Calculated properties

* orthorhombic La$_2$RhCuZn$_4$ in Amm2: r²SCAN spectral position of the reflectivity minimum 620 nm, minimum reflectance of the dip 54 %